First-principles data

1. HfO2/Si(001) interface, O atom (bonded to 4 Hf at 2.04 to 2.41 Å; 2.6 Å from the defect's centre; 3.4 Å into the amorphous HfO2 from the interface) at an O vacancy (charge 0; 2.7 Å into the amorphous HfO2 from the interface) in a stack: r2SCAN ΔSCF on HSE06 geometries (remark: atoms' shifts narrowly missed their lab check; one small model of the interface) O 1s binding energy shift with respect to the same atom without the defect -0.01 eV
2. N diffusion along the coincidence interface of Rh(111) with TiN(001), matched at 16:11 surface cells, rotated by 4.3°, TiN strained by 2.4% and -0.8%: r2SCAN (remark: this method missed its lab check; an idealized interface) ΔE_sub of N relative to the most stable N state there 0.83 eV, relative energy of interstitial N, referenced to the most stable N state there 0.00 eV